Crystal & Symmetry & Case & Method & Remark & Result \\
\hline
SrRhCl$_{6}$ & R$\bar{3}$m & - & GGA-PBEsol & - & mean distance to the nearest neighbour 2.385 Å \\
GaAlB3N5 & R3m & - & r2SCAN+D4 & - & static permittivity 9.7 \\
Nb$_{6}$C$_{2}$N & P312 & - & GGA-PBEsol & - & bulk modulus 264 GPa \\
HgAlSBr & P3m1 & on the lattice of HgAlSCl & rVV10 & without LO-TO splitting & top optical phonon 493 cm-1 \\
CuAgZnGeS$_{4}$ & I$\bar{4}$ & at the lattice parameters of CuAgZnSnS$_{4}$ & HSE & - & calculated smallest direct gap 1.356 eV \\
CaMnRhP2 & I-4m2 & +1% uniaxial strain along [100] & GGA-PBEsol & - & density of states within about 0.2 eV of the Fermi level 0.429 states/eV per atom; energy relative to the unstrained cell 1.111 meV/atom; uniaxial stress, positive in tension 2.389 GPa \\
HfMnAu$_{4}$ & P4/mmm & at 8 gigapascals & DFT-LDA & - & density of states within about 0.2 eV of the Fermi level 0.435 states/eV per atom; spin polarisation near the Fermi level 18.65 %; largest spin moment on one atom 3.687 μB \\
Cd$_{3}$Zn$_{2}$STe$_{4}$ & Cm & - & GGA-PBEsol & - & calculated smallest direct gap 0.692 eV \\
MgAs$_{4}$ & P2$_{1}$/c & - & r2SCANh & - & calculated band gap 0.80 eV \\
LiFeO$_{3}$ & R$\bar{3}$ & - & GGA-PBEsol & - & longitudinal speed of sound in a polycrystal 6.266 km/s; transverse speed of sound in a polycrystal 3.338 km/s; elastic Debye temperature 530.1 K \\
Y2SeSTe & Imm2 & - & RS-DDH & - & calculated band gap 2.56 eV \\
Ti$_{6}$PdSn & Pm$\bar{3}$ & - & PET-OMAD-S (machine-learned potential) & - & energy of formation -0.35 eV/atom \\
InCu$_{2}$Sn$_{4}$ & R$\bar{3}$m & - & r²SCAN & - & volume 23.0 Å³/atom \\
Cu6SnMoSe4S4 & Imm2 & - & r²SCAN & - & density 5.138 g/cm³; mean distance to the nearest neighbour 2.327 Å; lattice constant a 7.777 Å; lattice constant b 7.834 Å; lattice constant c 11.03 Å; mean distance from the Mo site to its 10 nearest neighbours 2.575 Å \\
LuTlS$_{2}$ & R$\bar{3}$m & - & r²SCAN & - & lowest optical phonon at the zone centre (negative if imaginary) 46.22 cm⁻¹ \\
LaSc2AlN4 & R3m & - & PET-OMAD-S (machine-learned potential) & - & bulk modulus 175 GPa \\
Ni$_{3}$Ge & P6$_{3}$/mmc & +2.4% strain applied along the [1$\bar{1}$00] axis & PET-OMat-S (machine-learned potential) & without LO-TO splitting & top optical phonon 293 cm-1 \\
Sc$_{3}$As$_{2}$S & P$\bar{3}$m1 & - & mBEEF & - & energy of formation -1.69 eV/atom \\
AgRhS$_{2}$ & P$\bar{3}$m1 & - & PET-OMAD-S (machine-learned potential) & - & lowest optical phonon at the zone centre (negative if imaginary) 43.60 cm⁻¹ \\
La$_{3}$Cu & P4/mmm & - & WC & - & density of states within about 0.2 eV of the Fermi level 1.463 states/eV per atom; mean Fermi velocity 3.062 10⁵ m/s \\
CuZnIn & F-43m & - & GGA-PBEsol & - & phonon-limited resistivity at 300 K 4.7 μΩ cm \\
GaAl$_{2}$PN$_{2}$ & P3m1 & - & PET-OMAD-S (machine-learned potential) & - & energy of formation -0.78 eV/atom \\
Fe$_{2}$NiPd & Cmmm & at the lattice parameters of Fe$_{2}$PtPd & r²SCAN & without LO-TO splitting & top optical phonon 244 cm-1 \\
Y3Zr & Pm-3m & - & HSE & - & volume 30.0 Å³/atom \\
ZrNi$_{4}$Ag & F$\bar{4}$3m & (001) in-plane biaxial strain of +1.2% & DFT-LDA & - & volume 12.5 Å³/atom \\
VTiCN & R3m & at 7.5 gigapascals & r²SCAN & - & volume 9.0 Å³/atom \\
Ba$_{2}$PtZnN & P4/mmm & - & GGA-PBEsol & doubtful; without LO-TO splitting & top optical phonon 814 cm-1 \\
CaSnSe$_{2}$ & P4/mmm & - & r²SCAN & doubtful & energy of mixing from SnSe and CaSe in the Fm-3m structure -2.732 meV/atom \\
Zn4SSe2Te & Cm & - & GGA-PBEsol & - & energy of formation -0.62 eV/atom \\
Ga5As4Sb & Imm2 & - & GFN1-xTB (tight binding) & - & elastic Debye temperature 265.1 K \\
CeAu2Al & Fm-3m & - & DFT-LDA & doubtful: it includes the strain energy of another functional's geometry & energy of formation -0.55 eV/atom \\
ZnTl$_{2}$SnAs$_{4}$ & I$\bar{4}$2m & - & DFT-LDA & - & energy of formation 0.00 eV/atom \\